beta-dimolybdenum nitride, (001) plane strained biaxially by +2.4%; DFT (PBEsol); lattice strain Δd/d_0 of the (001) planes: -2.458 %
HfZr2NbO8 (P-4m2); DFT (LDA) (remark: doubtful); average DOS within approximately ±0.4 eV of the Fermi level: 0.254 states/eV per atom